Simulation summary

| Formula | Case | Theory | Remark | q_B(reacting Si, TS) from Bader charge analysis [e] | q_B(reacting H, TS) from Bader charge analysis [e] |
|---|---|---|---|---|---|
| methylated amorphous SiO2 (a model of SiOCH), with 2.8 Si-CH3 and 1.4 OH per nm² | reaction OH* + PhPO3H2 → C6H6O3P* + H2O (PhPO3H2 = phenylphosphonic acid), 1.45 nm² cell | r²SCAN+rVV10 | one patch of a glass that a learned potential made; the slab may have a lower form | 3.36 | 0.66 |